DFT results

Crystal & Method & Principal plasma energy ratio ħω_p,mid/ħω_p,max & Flat-surface solar absorptance [%] & Daylight transmittance at a film thickness of 10 nm [%] & Plasmonic FOM (−Re ε/Im ε) at 633 nm & R at 633 nm [%] & Difference in reflectivity between polarization directions at a wavelength of 633 nm [points] \\
\hline
A15 Nb3Sb & r2SCAN & 1 & 40 & 14 & 0.00 & 56 & 0 \\